Zn2AgRh (P4/mmm) | r²SCAN | volume 14 Å3/atom
MgCo2Ga3 (Cmcm) | r²SCAN | magnitude of the Co quadrupole coupling constant 28.1 MHz | Co NQR frequency ν_NQR (highest line) 5.93 MHz
SnZn3Sr2 (Fmmm) | r²SCAN | volume 26 Å3/atom
K3VO8 (I-42m) | r²SCAN | elastic stiffness C11 90.0 GPa | elastic stiffness C12 27.0 GPa | elastic stiffness C13 18.8 GPa | elastic stiffness C33 59.4 GPa | elastic stiffness C44 15.0 GPa | elastic stiffness C66 16.3 GPa
C8H12N2NiO4S2 (P21) | r²SCAN+rVV10 | incompressibility 16 GPa
Al4Ba3O9 (P-1) | r²SCAN | elastic stiffness C45 -0.9 GPa | elastic stiffness C46 -1.4 GPa | elastic stiffness C56 6.7 GPa
TeOF2 (Pca21) | r²SCAN+rVV10 shifted to the HSE06 gap | E_onset (direct absorption, α = 1/μm) 4.71 eV | calculated energy difference ΔE (absorption onset minus band gap) 0.02 eV | E_onset (direct absorption, α = 10/μm) 5.09 eV | α at 589 nm (direct transitions only) 0.00 per μm | photovoltaic efficiency limit of a 0.5 μm film from direct optical transitions 0.0 %
Sc3Mg2Pd2 (C2/m) | r²SCAN | shortest Sc–Pd distance 2.69 angstrom | shortest Mg–Pd distance 2.80 angstrom
RbMg4AsP2 (P4/mmm) | r²SCAN+rVV10 | hull distance 37 meV/atom | cohesive energy Ec 3.07 eV per atom | density ρ 2.69 g/cm³
La8Zn2Ge (C2/m) | r²SCAN | Bader volume averaged over La sites 30.2 Å³ | Bader volume averaged over Zn sites 31.5 Å³ | Bader volume averaged over Ge sites 35.3 Å³
Rb2USe2S2 (Immm) | r²SCAN+rVV10 | calculated minimum direct energy gap 0.62 eV | calculated Eg^SOC 0.29 eV
CrZnP2O7 (P-1) | r²SCAN+U | Pugh's ratio B/G 2.35 | compressional wave velocity 6.94 km s⁻¹ | transverse acoustic velocity 3.61 km s⁻¹ | Debye sound velocity vD 4.04 km s⁻¹ | θ_Debye 539 K | minimal lattice thermal conductivity (k_min) 1.6 W m⁻¹ K⁻¹
RhSrBa2O6 (C2/m) | r²SCAN | shortest Rh–O distance 1.92 angstrom | shortest Sr–O distance 2.39 angstrom | shortest Ba–O distance 2.73 angstrom
NiEuLiF6 (P-31c) | HSE06 | max. abs. magnetic moment per Eu atom (within atomic spheres) 5.87 Bohr magnetons | max. abs. magnetic moment per Ni atom (within atomic spheres) 1.76 Bohr magnetons
AlSc3O6 (R-3) | r²SCAN | electron effective mass in the ab plane 4.2 m_e | electron effective mass along c 2.4 m_e
Au6Ag (P4/mmm) | r²SCAN | plasma frequency 5.82 eV | √⟨v_F²⟩ 11.1 ×10⁵ m/s | bulk resistivity × electron mean free path 17.2 ×10⁻¹⁶ Ω m² | smallest intraband plasma frequency 5.61 eV | largest principal plasma frequency 5.92 eV | ρ0λ along the best axis 17.1 ×10⁻¹⁶ Ω m²